With PET-OMAD-S (machine-learned potential), we obtain for VTi3C4 (Pm-3m) a polycrystalline transverse sound velocity of 5.435 km s⁻¹ and an elastic Debye temperature θ_D of 845.2 K.
Calculations on Co4AuSc (F-43m) with r2SCAN yield a ΔH_f of -0.21 eV per atom.
Calculations on Hf3C2N (I4/mmm) with LDA yield a volume of 11.7 A^3/atom.
With LDA, we obtain for FeCr3W2 (Amm2) (constrained to the W2Cr3Mo lattice) a net magnetization of 0.33 μ_B/atom.
Calculations on Sn2Cs2Br5Cl (Pmc21) with HSE06 yield a theoretical bandgap of 3.25 eV.
With PBEsol, we obtain for B2NP (I-42d) (+2% uniaxial strain along [100], other dimensions held) a strain energy of 5.005 meV per atom and a σ (uniaxial, tension positive) of 9.638 GPa.
With HSE06, we obtain for ScY3Ga2N6 (P3m1) (on the lattice of ScIn3Ga2N6) (remark: without LO-TO splitting) a highest-frequency Γ mode without LO–TO splitting of 782 cm^-1.
With PBEsol, we obtain for K2PCl5 (I4mm) (remark: without LO-TO splitting) a highest-frequency Γ mode without LO–TO splitting of 480 cm^-1.
With HSE06, we obtain for InZn2Ti3 (P4/mmm) a theoretical bandgap of 0.00 eV.
With PET-MAD-S 1.6 (machine-learned potential), we obtain for Cu2InAlS3Se (P1) a VRH shear modulus G of 26.73 GPa, a Young's modulus E in the Hill approximation of 71.26 GPa, a Poisson's ratio (Voigt–Reuss–Hill average) of 0.333, a polycrystalline P-wave velocity of 4.873 km s⁻¹, a polycrystalline transverse sound velocity of 2.439 km s⁻¹ and an elastic Debye temperature θ_D of 297.6 K.
Calculations on PbB2S4 (I422) with HSE06 yield a theoretical bandgap of 3.37 eV.
With r2SCAN, we obtain for AcCsTe2 (R-3m) a static relative permittivity of 10.8.
With TPSS, we obtain for Ti3PtN (Pm-3m) (on the lattice of Cr3PtN) a DOS near E_F (about ±0.2 eV) of 0.696 states/eV per atom.
With PET-OMat-S (machine-learned potential), we obtain for Ta5NbSi4 (P4/m) a B_0 of 200 GPa.
With PBEsol, we obtain for YZnAsO (P4/nmm) (remark: without LO-TO splitting) a highest-frequency Γ mode without LO–TO splitting of 503 cm^-1.
Calculations on Al4P3As (R-3m) with r2SCAN (remark: without LO-TO splitting) yield a highest-frequency Γ mode without LO–TO splitting of 376 cm^-1.
With LDA, we obtain for Al2YCNO (R-3m) a ΔH_f of -1.78 eV per atom.
Calculations on CaGeTe2 (R-3m) with mTASK yield an electron effective mass m* of 0.27 m0.
Calculations on MgAs2 (I4122) (under 1 GPa pressure) with AM05 yield a theoretical bandgap of 0.98 eV.
With r2SCAN+D3(BJ)-ATM, we obtain for Cu2InGaSe4 (I-4) a theoretical bandgap of 0.36 eV.
Calculations on Zn2TiO4 (P-3m1) with evGW0@r2SCAN yield a theoretical min. direct gap of 5.031 eV. As measured, Zn2TiO4 (cubic inverse spinel, Fd-3m) has an optical gap of 3.56 eV (direct Tauc plot, phase assigned within multiphase powder, diffuse reflectance Tauc plot).
With optB88-vdW, we obtain for PdAg5 (P-62m) a theoretical bandgap of 0.00 eV.
With r2SCAN, we obtain for Zn4MgO5 (C2/m) an electron effective mass m* of 0.25 m0.
Calculations on VTiC2 (R3m) with RPA@r2SCAN yield a ΔH_f of -0.50 eV per atom.